DFT results

formula  case  theory  remark  result
gaseous RuI2(CO)3⁻  doublet, anion of: tricarbonyldiiodoruthenium  ωB97X-D3(BJ)  -  Hirshfeld charge on Ru 0.17 e; Hirshfeld (stockholder) charge of each I atom -0.39 e; lowest CO ligand charge (Hirshfeld) -0.14 e; most positive Hirshfeld fragment charge of any coordinated CO -0.10 e; Hirshfeld ρs(Ru) 0.62; Hirshfeld spin population on each I atom 0.06
gaseous Ru(Me-amd)(CO)⁻  triplet, anion of: carbonyl(N,N'-dimethylacetamidinato)ruthenium  ωB97X-D3(BJ)  -  Hirshfeld charge on Ru -0.02 e; Hirshfeld charge on the N,N'-dimethylacetamidinato ligand -0.49 e; Hirshfeld charge on the CO ligand -0.48 e; Hirshfeld ρs(Ru) 1.85; Hirshfeld spin population on the N,N'-dimethylacetamidinato ligand 0.13; spin population (Hirshfeld) of coordinated CO 0.02
gaseous Ru(MeCp)(dmpd)⁻  doublet, rearranged, anion of: (2,4-dimethylpentadienyl)(methylcyclopentadienyl)ruthenium  ωB97X-D3(BJ)  the ion is at best metastable  Hirshfeld charge on Ru 0.27 e; Hirshfeld ρs(Ru) 0.69
gaseous Ru(CO)(N2)⁺  quartet, cation of: carbonyl(dinitrogen)ruthenium  ωB97X-D3(BJ)  -  Hirshfeld charge on Ru 0.70 e; Hirshfeld charge on the CO ligand 0.13 e; Hirshfeld charge on the dinitrogen ligand 0.17 e; Hirshfeld ρs(Ru) 2.96; spin population (Hirshfeld) of coordinated CO 0.02; Hirshfeld spin population on the dinitrogen ligand 0.02